GGA-PBE gives MgZn2O3 in P3m1, No. 156 a shear modulus (VRH average) of 42.85 GPa, a Young's modulus (Voigt–Reuss–Hill average) of 115.2 GPa, an elastic stiffness constant C11 of 201.4 GPa, an elastic stiffness constant C12 of 94.49 GPa and an elastic stiffness constant C13 of 76.82 GPa.
MACE-MPA-0 (machine-learned potential) gives Fe2Co4SbSi in R-3m, No. 166 an elastic stiffness constant C44 of 56.94 GPa, a Voigt-Reuss-Hill Poisson ratio ν_VRH of 0.356, a longitudinal sound velocity vl (polycrystalline) of 5.810 km s⁻¹, a transverse sound velocity vt of the polycrystalline aggregate of 2.746 km s⁻¹ and a Debye temperature ΘD from the average sound velocity of 400.4 K.